We ran r2SCAN meta-GGA on a free-standing 0.95 nm diameter [100] nanowire of RuAl (Pm-3m) (16 atoms per repeat, as Al8Ru8, 300 K, current along the wire) (remark: not checked against measurements; magnetic here, unlike the bulk, perhaps spuriously; functionals differ widely on its moments) and found that its ballistic conductance at E − EF = -0.2 eV is 13.3 G₀, its ballistic conductance at E − EF = -0.1 eV is 12.2 G₀, its ballistic conductance at E − EF = +0.1 eV is 11.3 G₀ and its ballistic conductance at E − EF = +0.2 eV is 11.3 G₀.
We ran PBEsol on rescaled r²SCAN geometries on a free-standing 1.15 nm diameter [110] nanowire of cubic Cu (copper) (Fm-3m, no. 225) (23 atoms per repeat, 300 K, current along the wire) (remark: not checked against measurements) and found that its Sharvin conductance is 14.5 G₀, its Sharvin conductance per unit area is 1.09 ×10¹⁵ S/m², its ballistic conductance per unit area relative to bulk is 0.918 and its bulk-normalized conductivity (CRTA, same τ as bulk) is 0.807.
When a free-standing 0.55 nm diameter [110] nanowire of cubic RuSi (ruthenium monosilicide) (Pm-3m, no. 221) (8 atoms per repeat, as Ru4Si4, 300 K, current along the wire) is calculated with RPBE on rescaled r²SCAN geometries (remark: not checked against measurements), the Sharvin conductance is 2.74 G₀, the Sharvin conductance per unit area is 0.864 ×10¹⁵ S/m², the ballistic conductance per unit area relative to bulk is 1.96, the bulk-normalized conductivity (CRTA, same τ as bulk) is 0.824 and the majority-spin ballistic conductance fraction G_maj/(G_maj + G_min) is 48 %.
We ran PBEsol on rescaled r²SCAN geometries on a free-standing 1.28 nm diameter [110] nanowire of TaAs (I41md) (36 atoms per repeat, as Ta18As18, 300 K, current along the wire) (remark: not checked against measurements; partly reconstructed from the ideal cut; the k-mesh may miscount a channel) and found that its Sharvin conductance is 4.33 G₀, its Sharvin conductance per unit area is 0.264 ×10¹⁵ S/m², its ballistic conductance per unit area relative to bulk is 6.03 and its bulk-normalized conductivity (CRTA, same τ as bulk) is 2.29.
When a free-standing 0.61 nm diameter [110] nanowire of NbAs (I41md) (8 atoms per repeat, as Nb4As4, 300 K, current along the wire) is calculated with PBEsol + non-self-consistent spin-orbit coupling on rescaled r²SCAN geometries (remark: not checked against measurements; partly reconstructed from the ideal cut), the ballistic conductance at E − EF = -0.2 eV is 3.06 G₀, the ballistic conductance at E − EF = -0.1 eV is 3.00 G₀, the ballistic conductance at E − EF = +0.1 eV is 3.00 G₀ and the ballistic conductance at E − EF = +0.2 eV is 3.00 G₀.
When a free-standing 0.75 nm diameter [111] nanowire of cubic RhSi (rhodium monosilicide) (P2_13, no. 198) (28 atoms per repeat, as Rh14Si14, 300 K, current along the wire) is calculated with r2SCAN meta-GGA (remark: not checked against measurements; partly reconstructed from the ideal cut; gapped, so only thermal carriers conduct and the value is very unsure), the Sharvin conductance is 0.128 G₀, the Sharvin conductance per unit area is 0.0224 ×10¹⁵ S/m², the ballistic conductance per unit area relative to bulk is 0.224 and the bulk-normalized conductivity (CRTA, same τ as bulk) is 0.0801.
When a free-standing 0.93 nm diameter [111] nanowire of Pt (Fm-3m) (31 atoms per repeat, 300 K, current along the wire) is calculated with r²SCAN on rescaled PBEsol geometries (remark: not checked against measurements), the ballistic conductance at E − EF = -0.2 eV is 1.76 G₀, the ballistic conductance at E − EF = -0.1 eV is 5.03 G₀, the ballistic conductance at E − EF = +0.1 eV is 9.35 G₀ and the ballistic conductance at E − EF = +0.2 eV is 6.64 G₀.
We ran RPBE on rescaled r²SCAN geometries on a free-standing 0.98 nm diameter [111] nanowire of cubic Ag (metallic silver) (Fm-3m, no. 225) (31 atoms per repeat, 300 K, current along the wire) (remark: not checked against measurements) and found that its ballistic conductance at E − EF = -0.2 eV is 3.21 G₀, its ballistic conductance at E − EF = -0.1 eV is 5.79 G₀, its ballistic conductance at E − EF = +0.1 eV is 4.94 G₀ and its ballistic conductance at E − EF = +0.2 eV is 4.96 G₀.
When a free-standing 0.95 nm diameter [100] nanowire of orthorhombic IrSi (iridium monosilicide) (Pnma, no. 62) (28 atoms per repeat, as Ir14Si14, 300 K, current along the wire) is calculated with r2SCAN meta-GGA (remark: not checked against measurements), the ballistic conductance at E − EF = -0.2 eV is 4.39 G₀, the ballistic conductance at E − EF = -0.1 eV is 2.14 G₀, the ballistic conductance at E − EF = +0.1 eV is 2.88 G₀ and the ballistic conductance at E − EF = +0.2 eV is 2.22 G₀.
We ran RPBE on rescaled r²SCAN geometries on a free-standing 0.75 nm diameter [111] nanowire of cubic Ta (elemental tantalum) (Im-3m, no. 229) (7 atoms per repeat, 300 K, current along the wire) (remark: not checked against measurements; functionals differ widely on its moments) and found that its Sharvin conductance is 8.80 G₀, its Sharvin conductance per unit area is 1.51 ×10¹⁵ S/m², its ballistic conductance per unit area relative to bulk is 0.896 and its bulk-normalized conductivity (CRTA, same τ as bulk) is 0.692.
When a free-standing 0.61 nm diameter [110] nanowire of tetragonal Al3Ti (titanium trialuminide) (I4/mmm, no. 139) (D022 structure, 10 atoms per repeat, as Al7Ti3, 300 K, current along the wire) is calculated with PBEsol on rescaled r²SCAN geometries (remark: not checked against measurements), the Sharvin conductance is 2.99 G₀, the Sharvin conductance per unit area is 0.803 ×10¹⁵ S/m², the ballistic conductance per unit area relative to bulk is 1.64, the bulk-normalized conductivity (CRTA, same τ as bulk) is 0.954 and the majority-spin ballistic conductance fraction G_maj/(G_maj + G_min) is 57 %.
When a free-standing 0.62 nm diameter [111] nanowire of cubic ZrN (zirconium(III) nitride) (Fm-3m, no. 225) (20 atoms per repeat, as Zr10N10, 300 K, current along the wire) is calculated with RPBE on rescaled r²SCAN geometries (remark: not checked against measurements; gapped, so only thermal carriers conduct and the value is very unsure), the Sharvin conductance is 0.147 G₀, the Sharvin conductance per unit area is 0.0371 ×10¹⁵ S/m², the ballistic conductance per unit area relative to bulk is 0.0324 and the bulk-normalized conductivity (CRTA, same τ as bulk) is 0.0073.
We ran PBEsol + non-self-consistent spin-orbit coupling on rescaled r²SCAN geometries on a free-standing 1 nm diameter [0001] nanowire of hexagonal Os (osmium) (P6_3/mmc, no. 194) (24 atoms per repeat, 300 K, current along the wire) (remark: not checked against measurements; functionals differ widely on its moments) and found that its ballistic conductance at E − EF = -0.2 eV is 7.98 G₀, its ballistic conductance at E − EF = -0.1 eV is 7.54 G₀, its ballistic conductance at E − EF = +0.1 eV is 10.5 G₀ and its ballistic conductance at E − EF = +0.2 eV is 8.97 G₀.
We ran r2SCAN meta-GGA on a free-standing 0.83 nm diameter [2-1-10] nanowire of hexagonal MoP (molybdenum monophosphide) (P-6m2, no. 187) (12 atoms per repeat, as Mo6P6, 300 K, current along the wire) (remark: not checked against measurements; magnetic here, unlike the bulk, perhaps spuriously; functionals differ widely on its moments) and found that its Sharvin conductance is 3.49 G₀, its Sharvin conductance per unit area is 0.506 ×10¹⁵ S/m², its ballistic conductance per unit area relative to bulk is 0.844, its bulk-normalized conductivity (CRTA, same τ as bulk) is 0.537 and its majority-spin ballistic conductance fraction G_maj/(G_maj + G_min) is 53 %.
We ran PBEsol on rescaled r²SCAN geometries on a free-standing 0.8 nm diameter [0001] nanowire of hexagonal Ru (elemental ruthenium) (P6_3/mmc, no. 194) (16 atoms per repeat, 300 K, current along the wire) (remark: not checked against measurements) and found that its Sharvin conductance is 5.84 G₀, its Sharvin conductance per unit area is 0.901 ×10¹⁵ S/m², its ballistic conductance per unit area relative to bulk is 0.532, its bulk-normalized conductivity (CRTA, same τ as bulk) is 0.191 and its relative contribution of the higher-conductance spin channel to the ballistic conductance is 50 %.
We ran r2SCAN meta-GGA on a free-standing 1.24 nm diameter [111] nanowire of cubic Nb (columbium) (Im-3m, no. 229) (19 atoms per repeat, 300 K, current along the wire) (remark: not checked against measurements; magnetic here, unlike the bulk, perhaps spuriously; functionals differ widely on its moments) and found that its Sharvin conductance is 14.8 G₀, its Sharvin conductance per unit area is 0.948 ×10¹⁵ S/m², its ballistic conductance per unit area relative to bulk is 0.513, its bulk-normalized conductivity (CRTA, same τ as bulk) is 0.390 and its majority-spin ballistic conductance fraction G_maj/(G_maj + G_min) is 51 %.
We ran RPBE on rescaled PBEsol geometries on a free-standing 0.85 nm diameter [0001] nanowire of hexagonal Co (cobalt metal) (P6_3/mmc, no. 194) (22 atoms per repeat, 300 K, current along the wire) (remark: not checked against measurements) and found that its Sharvin conductance is 7.02 G₀, its Sharvin conductance per unit area is 0.903 ×10¹⁵ S/m², its ballistic conductance per unit area relative to bulk is 0.676, its bulk-normalized conductivity (CRTA, same τ as bulk) is 0.648 and its majority-spin ballistic conductance fraction G_maj/(G_maj + G_min) is 44 %.
We ran RPBE on rescaled r²SCAN geometries on a free-standing 0.8 nm diameter [100] nanowire of cubic Al3Sc (scandium trialuminide) (Pm-3m, no. 221) (12 atoms per repeat, as Al9Sc3, 300 K, current along the wire) (remark: not checked against measurements) and found that its ballistic conductance at E − EF = -0.2 eV is 2.00 G₀, its ballistic conductance at E − EF = -0.1 eV is 3.04 G₀, its ballistic conductance at E − EF = +0.1 eV is 4.33 G₀ and its ballistic conductance at E − EF = +0.2 eV is 3.58 G₀.
When a free-standing 1.04 nm diameter [110] nanowire of Mo (Im-3m) (24 atoms per repeat, 300 K, current along the wire) is calculated with RPBE on rescaled r²SCAN geometries (remark: not checked against measurements), the Sharvin conductance is 7.73 G₀, the Sharvin conductance per unit area is 0.701 ×10¹⁵ S/m², the ballistic conductance per unit area relative to bulk is 0.600, the bulk-normalized conductivity (CRTA, same τ as bulk) is 0.256 and the majority-spin ballistic conductance fraction G_maj/(G_maj + G_min) is 50 %.
When a free-standing 0.62 nm diameter [110] nanowire of cubic CoSi2 (cobalt disilicide) (Fm-3m, no. 225) (9 atoms per repeat, as Co3Si6, 300 K, current along the wire) is calculated with PBEsol on rescaled r²SCAN geometries (remark: not checked against measurements; functionals differ widely on its moments; the k-mesh may miscount a channel), the ballistic conductance at E − EF = -0.2 eV is 2.69 G₀, the ballistic conductance at E − EF = -0.1 eV is 3.08 G₀, the ballistic conductance at E − EF = +0.1 eV is 3.84 G₀ and the ballistic conductance at E − EF = +0.2 eV is 3.38 G₀.
When a free-standing 0.81 nm diameter [110] nanowire of cubic Rh (elemental rhodium) (Fm-3m, no. 225) (10 atoms per repeat, 300 K, current along the wire) is calculated with RPBE on rescaled r²SCAN geometries (remark: not checked against measurements; functionals differ widely on its moments), the Sharvin conductance is 9.77 G₀, the Sharvin conductance per unit area is 1.44 ×10¹⁵ S/m², the ballistic conductance per unit area relative to bulk is 0.638, the bulk-normalized conductivity (CRTA, same τ as bulk) is 0.377 and the majority-spin ballistic conductance fraction G_maj/(G_maj + G_min) is 50 %.
We ran r2SCAN meta-GGA on a free-standing 0.79 nm diameter [001] nanowire of orthorhombic TiSi2 (titanium disilicide) (Fddd, no. 70) (with a the shortest axis and c the longest, 30 atoms per repeat, as Ti10Si20, 300 K, current along the wire) (remark: not checked against measurements; partly reconstructed from the ideal cut; gapped, so only thermal carriers conduct and the value is very unsure) and found that its Sharvin conductance is 0.147 G₀, its Sharvin conductance per unit area is 0.0232 ×10¹⁵ S/m², its ballistic conductance per unit area relative to bulk is 0.0433 and its bulk-normalized conductivity (CRTA, same τ as bulk) is 0.0071.
When a free-standing 1.52 nm diameter [110] nanowire of cubic RhAl (rhodium aluminide) (Pm-3m, no. 221) (58 atoms per repeat, as Al29Rh29, 300 K, current along the wire) is calculated with r2SCAN meta-GGA (remark: not checked against measurements; magnetic here, unlike the bulk, perhaps spuriously; its moments gain little, and may vanish with more k-points; the k-mesh may miscount a channel), the ballistic conductance at E − EF = -0.2 eV is 7.10 G₀, the ballistic conductance at E − EF = -0.1 eV is 9.39 G₀, the ballistic conductance at E − EF = +0.1 eV is 8.10 G₀ and the ballistic conductance at E − EF = +0.2 eV is 9.58 G₀.
We ran PBEsol on rescaled r²SCAN geometries on a free-standing 1.23 nm diameter [100] nanowire of Ir (Fm-3m) (32 atoms per repeat, 300 K, current along the wire) (remark: not checked against measurements) and found that its ballistic conductance at E − EF = -0.2 eV is 18.6 G₀, its ballistic conductance at E − EF = -0.1 eV is 17.4 G₀, its ballistic conductance at E − EF = +0.1 eV is 16.3 G₀ and its ballistic conductance at E − EF = +0.2 eV is 16.0 G₀.